Computed values

We ran hybrid DFT (HSE06) on CsZnInBr2Cl4 (C2) and found that its average bond length from Cl to its 2 closest atoms is 2.505 Å and its average bond length from Br to its 2 closest atoms is 2.671 Å.

We ran HSE06+D3 on InClBr2 (Cm, No. 8) and found that its average bond length from Cl to its 2 closest atoms is 2.551 Å.

When RbHgBiBr3Cl3 (P1, No. 1) is calculated with DFT (r2SCAN), the average bond length from Cl to its 2 closest atoms is 2.785 Å.

We ran r2SCAN+D3(BJ) on Lu2Sc2S4Br3Cl (Fmm2) and found that its average bond length from Cl to its 2 closest atoms is 2.517 Å.

When LuScS2BrCl (Pmm2) is calculated with r2SCAN+D3(BJ), the average bond length from Cl to its 2 closest atoms is 2.518 Å.

When RbSnInBr4Cl2 (C2, No. 5) is calculated with DFT-PBEsol, the average bond length from Cl to its 2 closest atoms is 2.683 Å and the average bond length from Br to its 2 closest atoms is 2.823 Å.

We ran DFT (r2SCAN) on Zn3AsBrCl2 (Pm, No. 6) and found that its average bond length from Cl to its 2 closest atoms is 2.457 Å and its average bond length from Br to its 2 closest atoms is 2.433 Å.

When Pb2ZnO2Cl2 (C2/m) is calculated with r2SCAN+rVV10, the average bond length from Cl to its 2 closest atoms is 2.685 Å.

We ran DFT (r2SCAN) on Fr2Na3Cl5 (C2/m, No. 12) and found that its average bond length from Cl to its 2 closest atoms is 2.779 Å.

We ran DFT-PBEsol on CrWCl5F (P1, No. 1) (remark: not the ground state) and found that its average bond length from Cl to its 2 closest atoms is 2.369 Å.

We ran HSE06+D3 on Hf2S4BrCl3 (P1) and found that its average bond length from Cl to its 2 closest atoms is 2.575 Å.

We ran DFT (r2SCAN) on LiSrCuCl5F (P1) and found that its average bond length from Cl to its 2 closest atoms is 2.435 Å.